First-principles data

With r²SCAN+U, we obtain for La16Ni7VO24F16 (P-1) a bandgap calculated with spin–orbit coupling (SOC) of 1.19 eV. Calculations on the rhombohedral ordered ScAs0.5P0.5(10-14) surface (R-3m, No. 166) with RPBE yield an adsorption energy of intact H2O (RPBE) of -0.48 eV. With r2SCAN meta-GGA, we obtain for the (110) surface of ZrSe2 (Fd-3m) a γ_surf of 0.61 J m-2. Calculations on the orthorhombic CaLu2O4(130) surface (Cmcm, No. 63) with r2SCAN meta-GGA yield a γ_surf of 1.12 J m-2. With r²SCAN+rVV10, we obtain for orthorhombic TaW2Si6 (C222, No. 21) a crystallographic density D_x of 9.73 g/cc, an E_compound − E_competing phases of 54 meV per atom, a cohesion energy of 6.33 eV atom⁻¹ and a density of states at the Fermi level of 0.21 per eV per atom. Calculations on orthorhombic Ba6NiBi2 (Amm2, No. 38) with r2SCAN meta-GGA yield a net magnetization of 0.00 μB/atom. With r2SCAN meta-GGA, we obtain for the (101) surface of Ba2SrBi6Ta6O27 (Immm) a γ_surf of 0.97 J m-2. Calculations on Gd3GaO6 (Cmc21) with r²SCAN+U ΔSCF, scaled to measurement yield an est. first 4f-to-5d transition energy of Ce(III) in absorption of 3.00 eV. Calculations on SmAcO2I2 (Pmma) with r²SCAN+rVV10 yield an E_ST(h⁺) of 0.27 eV and a self-trapped hole level depth of 1.12 eV. With r2SCAN meta-GGA, we obtain for LaYCoAlO6 (P21) a net magnetization of 0.00 μB/atom. With r2SCAN meta-GGA, we obtain for hexagonal HfTaC2 (P63/mmc, No. 194) a cell volume per atom of 11.7 Å³/atom. With r2SCAN meta-GGA, we obtain for Cs2Ba2TiNb2O10 (Cmcm) (temperature: 300) a κ_L,c(300 K) from DFT (r2SCAN) + phonon BTE of 0.98 W m-1 K-1.